First-principles data

formula; space group; system; theory; remark; result
W2MoS4Te2; Cm; -; rev-vdW-DF2; -; formation enthalpy -0.67 eV atom⁻¹
CsCl-type VRu; -; Pb dopant on a vanadium site, 1 out of 16; r2SCAN+SOC; -; density of states within about 0.4 eV of the Fermi energy 1.379 states/eV per atom
CdHg2Se2Te; Cmc2_1; (110)-oriented surface, 19.8 Å thick film; sX-LDA; -; conduction band minimum below the vacuum level 4.98 eV
Zr4TiZn; P4/mmm; -; r2SCAN meta-GGA; -; calculated bandgap 0.00 eV
K2UO4 (potassium uranate); I4/mmm; (001)-oriented surface, 6.6 Å thick film; r2SCAN+SOC; doubtful: it includes the strain energy of another functional's geometry; E_surf 0.23 J m⁻²
CaBiO2I; Cmcm; (110)-oriented surface, 10.5 Å thick film; HSE06 hybrid DFT; -; calculated bandgap 4.07 eV
Zn2WO4; C2/c; Ag dopant on a Zn site, 1 out of 8; HSE06 hybrid DFT; -; substitutional energy 1.29 eV
Sc2ZrGa2; -; slab cut parallel to the (101) plane, ca. 12 Å thick, in the ordered crystal's own setting, outermost Ga sites occupied by Al; DFT (PBEsol); -; density of states within about 0.2 eV of the Fermi energy 1.078 states/eV per atom
GePtO4; Cmmm; -; BEEF-vdW; -; volume 10.6 Å³/atom
PbFe2P4O14; P-1; S dopant on an O site (site 1 of 7), 1 out of 28; r2SCAN meta-GGA; not the ground state; "total spin moment m_s of the cell 20 μB; largest local magnetic moment (spin contribution) 4.120 μB"
VS2N3Cl2; P-1; P dopant on a N site (next to 1 S and 1 V), 8.33% P substitution; rVV10; doubtful; calculated widest gap in the density of states around E_F 0.262 eV
Sc2SbS; R-3m; O substituting for S, 1 in 7; r2SCAN meta-GGA; -; density of states within about 0.4 eV of the Fermi energy 0.434 states/eV per atom